DFT results

Formula, Space group, Case, Functional, Remark, Result
SiI4 on clean anatase TiO2(101), -, "coverage 0.86 per nm², intact", rev-vdW-DF2//r2SCAN+rVV10, "not checked against measurements; at best metastable, as a reacted form is lower in r2SCAN+rVV10", ΔE_ads (negative means binding) -0.85 eV
"W(110), with half a layer of O in threefold hollows (2×1)", -, "etch step *W + *OH + HCl(g) → *W-Cl + H2O(g) (HCl turning OH into H2O; once the site has reacted with 1 HCl), 1.13 nm² cell", rev-vdW-DF2//r2SCAN+rVV10, not checked against measurements; a lower path may exist, activation energy from the adsorbed state 0.32 eV; saddle-point energy relative to the separated reactants -0.13 eV; reverse barrier from the adsorbed products 0.62 eV
Sn(NMe2)4 adsorbed on amorphous Si3N4 with 4.3 NH2 and 4.3 NH per nm², -, "coverage 0.86 per nm², intact", ωB97M-V//r2SCAN+rVV10, "not checked against measurements; partly dissociated, with a bond stretched by over 18%; one small patch, and a learned potential made the glass; the surface is metastable, as it has a lower form; a bond of the surface opens", ΔE_ads (negative means binding) -1.60 eV
In in place of one Al atom 2.1 Å below the Al/Co-terminated CoAl(110) surface, -, -, rev-vdW-DF2, "run without spin, though it may be magnetic", perpendicular height of indium measured from the outermost atoms of the clean surface -2.06 angstrom; distance of In from the ideal lattice position 0.06 angstrom; shortest d(In–Co) 2.49 angstrom; shortest d(In–Al) 2.87 angstrom; Bader net atomic charge Q(In) 0.18 e; maximum relaxation distance of any host atom 0.16 angstrom
MoSi2, I4/mmm, off-center S on Mo's site, RPBE + defect scattering theory, "not checked against measurements; only the initial slope, as a whole at.% may add far less", "Δρ0,avg/c in the dilute limit 169 μΩ cm per at.%"
one Br atom replacing one Al atom 1.1 Å under the Al-terminated (110) face of Al3Ti, -, Br relaxes off the site, rev-vdW-DF2, this method missed its lab check on pure metals, "energy to replace one aluminum atom with bromine, referred to gaseous HBr less half a molecule of H2 and to solid aluminum 0.44 eV; energy change on moving the impurity to this site from an equivalent site 4.0 Å below the surface -1.17 eV"
non-crystalline InGaZnO4, -, "O atom (bonded to 1 In, 2 Ga and 1 Zn; to 1 In, 1 Ga and 1 Zn without the defect; 3.83 Å from the defect) at interstitial H (charge -1; as a hydroxyl; nearest metals Ga at 2.4 Å, Zn at 2.7 Å, In at 2.7 Å, Ga at 2.9 Å and Ga at 3.0 Å)", r²SCAN, "not checked against measurements; a learned potential made the glass; metals trap two of the electrons, and in HSE06 such forms are almost never as stable as charge +1; includes a lasting rearrangement of the glass; without the cell's charged background, about 0.2 eV higher per unit of positive charge; with the core hole its sign may differ", initial-state O 1s core-level shift (CLS) from the mean O binding energy in the defect-free film -0.11 eV; initial-state ΔBE(O 1s) vs. the same atom without the defect 0.12 eV
upward diffusion of subsurface carbon at the Co/Si-terminated (110) facet of CoSi2, -, "1.2 C atoms/nm², from its most stable site up to 2.15 Å deep to that on the surface", rev-vdW-DF2, not checked against measurements; a lower route may have been missed, zero-point-exclusive overall barrier height 0.25 eV; shift in activation energy due to zero-point vibrations -0.03 eV; prefactor of the rate constant at 300 °C 6.8e+12 s⁻¹